Simulation summary

[HSE06] tricalcium tungstate [R3]: net magnetic moment μ = 0.00 Bohr magnetons per atom
[HSEsol] SrCaScGaO5 [Cm]: net magnetic moment μ = 0.00 Bohr magnetons per atom
[r2SCAN+rVV10] ScSiTeSe2 [P-1]: net magnetic moment μ = 0.00 Bohr magnetons per atom
[r2SCAN] actinium beryllium oxide Ac4Be3O9 [Aem2]: net magnetic moment μ = 0.00 Bohr magnetons per atom
[r2SCAN+rVV10] K2GeSe3 [P2_1/c]: net magnetic moment μ = 0.00 Bohr magnetons per atom
[r2SCAN] Ni2Pt intermetallic [I4/mmm] (remark: the magnetic order is undecided): net magnetic moment μ = 0.60 Bohr magnetons per atom
[r2SCAN] V11S21 [R-3] (remark: the magnetic order is undecided): net magnetic moment μ = 0.34 Bohr magnetons per atom
[r2SCAN] potassium wolframate [C2/m]: net magnetic moment μ = 0.00 Bohr magnetons per atom
[r2SCAN] scandium zirconium nitride ScZr2N3 [Pnma]: net magnetic moment μ = 0.00 Bohr magnetons per atom
[r2SCAN+U+rVV10] BaLa2NiO5 [P-421m]: net magnetic moment μ = 0.00 Bohr magnetons per atom
[r2SCAN+rVV10] Ba3H2Si2O6 [P-3m1]: net magnetic moment μ = 0.00 Bohr magnetons per atom
[r2SCAN] TiW2 intermetallic [Fd-3m]: net magnetic moment μ = 0.00 Bohr magnetons per atom